PBEsol ΔSCF on r2SCAN+rVV10 geometries gives a surface Ru atom (bonded to 6 Al and 4 Ru, and to C and Al of the adsorbate; 0.1 Å above the adsorbate-free surface's top heavy atom) beside reacted AlMe2(OiPr) (split into C4H10AlO (on Al and Ru) and CH3 (on Ru)) on pristine RuAl(110) (coverage 1.00 × 10¹⁴ cm⁻²) (remark: its lab check passed, but had no case like this; other products may be lower) a binding energy offset of the ruthenium 3d5/2 photoemission peak from the substrate's own peak of 0.19 eV.